Formula  Case  Method  Remark  IR intensity per cell with the field normal to the surface [km/mol]
amorphous SiO2 with 2.1 OSiMe3 and 2.1 OH per nm²  band of the O-H stretch of weakly hydrogen-bonded OH bonded to Si (2 modes per cell), 1.5 nm² cell  rev-vdW-DF2  not checked against measurements; one small patch, and a learned potential made the glass  19
H-terminated Si(110) (apart from the reaction site)  band of the rock of NH2 bonded to Si (one mode per cell) at the reacting site after the step NH3(g) → NH2* + H* (at two bonded surface atoms (bare Si and bare Si)), 1.3 nm² supercell  PBEsol  not checked against measurements; the product may have lower forms  0.0